DFT results

We ran optB88-vdW//rev-vdW-DF2 on the reaction of adsorbed CH$_3$CH$_2$OH with adsorbed Cl to give adsorbed CH$_3$CH$_2$O and adsorbed HCl on Ru(0001) pre-covered with 5.9 Cl atoms per nm² (simulation cell of 1.02 nm² in the surface plane) (remark: the same calculation in rev-vdW-DF2 missed its lab check on clean surfaces' barriers) and found that its activation energy relative to the separately adsorbed reactants is 1.80 eV, its reverse activation barrier from the separately adsorbed products is 0.78 eV and its ΔE$_{TS}$ relative to the clean surface (gas-phase reference for both) is 0.32 eV.